First-principles data

formula	space group	system	method	remark	result
Ti4Au4Al3In	Imm2	-	SG4	doubtful: the average over energy may be far from the value at the Fermi level itself, and can even change the other way	density of electronic states g(E) within roughly 0.4 eV on either side of the Fermi level 0.853 states/eV per atom
monoclinic BaCa3Pd2O6	C2	-	GGA-PBEsol	-	ΔEf -2.15 eV/atom
rhombohedral Cs2K2ZnSb2	R-3m	neutral vacancy on the Sb sublattice, 28-atom supercell	GGA-PBEsol	doubtful: the moment doesn't fit the electron count, so bands are partly filled on this k-mesh	total spin magnetic moment of the cell 0.750 μ_B; maximum atom-resolved spin moment 0.042 μ_B
Zr3RhN	-	film, in (110) orientation,, slab thickness of about 9 Å, surface indexed in the ordered cell	GGA-PBEsol	-	density of electronic states g(E) within roughly 0.2 eV on either side of the Fermi level 0.848 states/eV per atom
tetragonal Ca2MgAg4Al3	P-4m2	Ga substituting for Mg, 1 of 4 replaced	LDA	doubtful: it includes the strain energy of another functional's geometry	energy of substitution -0.08 eV
monoclinic NpSi2 (neptunium disilicide)	C2/c	-	vdW-DF2	-	density of electronic states g(E) within roughly 0.4 eV on either side of the Fermi level 1.330 states/eV per atom; maximum atom-resolved spin moment 3.530 μ_B
orthorhombic CsIO3 (cesium iodate)	Pmn2_1	-	GGA-PBEsol	-	Hill shear modulus 15.22 GPa; Hill-averaged Young's modulus 37.66 GPa; Poisson's ratio (Hill) 0.238; longitudinal wave velocity of the polycrystalline aggregate 2.907 km/s; aggregate shear-wave velocity VS 1.705 km/s; ΘD (elastic) 209.0 K
CsMo3Te3	-	film, in (10-10) orientation,, thickness of about 9 Å, with substitution of the outermost Cs by K	LDA	-	calculated band gap 0.00 eV
monoclinic In5AlP4As2	Pm	neutral Al-on-P antisite defect (site 4 of 4), 24-atom supercell, referenced to the pure elements	vdW-DF-cx	doubtful: it includes the strain energy of another functional's geometry	formation enthalpy 2.72 eV
MnPd2Pt2Zn3	Pmmm	-	HSE	-	volume per atom 14.5 Å3/atom
IrPdSi2	P21/m	(001) surface, 12.1 Å film	GGA-PBEsol	-	density of electronic states g(E) within roughly 0.2 eV on either side of the Fermi level 0.332 states/eV per atom
tetragonal RbKBrI (110) surface	P4/mmm	3.5 Å thick layer	GGA-PBEsol	-	CBM depth below vacuum 1.59 eV
triclinic Pb7S5Se2 (010) surface	P-1	8.5 Å thick layer	HSE	-	calculated direct band gap 1.079 eV
monoclinic RhCoRu2Ni2	Cm	-	r2SCAN+rVV10	doubtful: it includes the strain energy of another functional's geometry	ΔEf 0.14 eV/atom
monoclinic C2BiO3	C2/m	neutral vacancy on the O sublattice (1-fold site), 36-atom supercell, referenced to the pure elements	r2SCAN+D3(BJ)	-	formation enthalpy 3.96 eV
VRh	P4/mmm	Zr substituting for V, 1 in 16	HSE	-	energy of substitution -0.73 eV
tetragonal HfPd14Al	P4/mmm	neutral vacancy on the Pd sublattice (site 5 of 5), 32-atom supercell, referenced to the pure elements	r²SCAN	-	formation enthalpy 1.45 eV
delafossite CuGaO2	R-3m	Be substituting for Cu, 25% Be	r²SCAN	-	cell parameter a 3.025 angstrom; c-axis lattice parameter 16.81 angstrom; avg. dopant–NN distance (2 neighbors) 1.534 angstrom; ΔV/V (per-atom volumes) 1.137 %
NiHfAs2	-	(100) film, about 10 Å thick (on the ordered crystal's own axes), with Bi for the outermost As	r²SCAN	-	calculated band gap 0.00 eV
Pd3Ag2Sn	P2/m	-	optPBE-vdW	doubtful: it includes the strain energy of another functional's geometry	ΔEf -0.25 eV/atom
Cd2SnO4	Pbam	Ge substituting for Cd, 1 in 8	DD-RSH-CAM	-	calculated largest gap near EF 2.059 eV; calculated E_LUMO − E_HOMO 2.059 eV
InBi	P4/nmm	(100) surface, 9.8 Å film	r2SCAN+D3(BJ)	doubtful	density of electronic states g(E) within roughly 0.2 eV on either side of the Fermi level 0.330 states/eV per atom
trigonal InSnVBr6	P312	Se substituting for Br, 1 of 18 replaced	rev-vdW-DF2	-	total spin magnetic moment of the cell 5 μ_B; maximum atom-resolved spin moment 2.045 μ_B
MgV2O6	C2/c	(001) surface, 8.1 Å film	r²SCAN	-	calculated band gap 3.12 eV